Compound & System & Functional & Remark & Harmonic wavenumber [cm-1] \\
\hline
α-cristobalite SiO2(101) with 4.9 single silanols per nm² & gain peak (mostly the antisymmetric deformation of CH3 bonded to Si) in the infrared difference spectrum (after less before, reacting groups only, field normal to the surface, 20 cm-1 line width) of the step O-H* + SiMe3(OEt) → O-SiMe2(OEt)* + CH4, 1.6 nm² cell & r²SCAN+rVV10 & such values missed their lab check in r2SCAN+rVV10; the product may have lower forms & 1446 \\